We ran r2SCAN+D3(BJ) on Li2H6PtO6 (P-3) and found that its V/N is 7.1 Å^3/atom.